DFT results

Calculations on ordered Ga<sub>0.5</sub>Al<sub>0.5</sub>O in R-3m with r2SCAN yield a mean Bader charge on gallium atoms of 0.67 e, a mean Bader charge on aluminum atoms of 2.59 e and a mean Bader charge on oxygen atoms of -1.63 e. With r2SCAN, we obtain for MgZr2Mn in P4/mmm a mean Bader charge on magnesium atoms of 1.15 e, a mean Bader charge on zirconium atoms of -0.12 e and a mean Bader charge on manganese atoms of -0.92 e.